Calculated properties

At the HSE06 on r2SCAN geometries level, an O atom (neighbours Ga at 1.87 Å (which has 4 O), Zn at 1.88 Å (4 O), Zn at 1.92 Å (3 O); 2.94 Å from the defect) at an O vacancy (charge +1; the missing O was bonded to 3 In and 1 Zn; nearest metals In at 1.8 Å, Zn at 1.9 Å, In at 2.5 Å, In at 2.6 Å and Ga at 3.5 Å) in InGaZnO$_4$ in the amorphous phase (remark: a learned potential made the glass; this form is never the stable one in HSE06) shows a s-projected atomic spin population (PAW sphere) of 0.006 electrons and a spin-up minus spin-down p occupancy of the atom's PAW sphere of 0.047 electrons.
At the HSE06 hybrid DFT level, Al incorporated on the Si sublattice adjacent to Al incorporated on the Si sublattice in alpha-quartz SiO$_2$ in P3$_2$21, trigonal (charge -1, spin 1/2, about C1 symmetry, nucleus: O with 1 Si at 1.58 Å and 1 Al at 1.71 Å, 2.67 Å from the atom with the most spin) shows an isotropic hyperfine parameter a for ¹⁷O of -11.4 MHz, an anisotropic part b of the ¹⁷O hyperfine interaction (A∥ = a$_{iso}$ + 2b) of -7.61 MHz, a ¹⁷O quadrupolar coupling constant C$_Q$ of -3.48 MHz, a η of 0.15, a net spin within the atom's Voronoi cell of 0.041 electrons and a s-projected spin magnetization within the atom's PAW sphere of 0.002 electrons.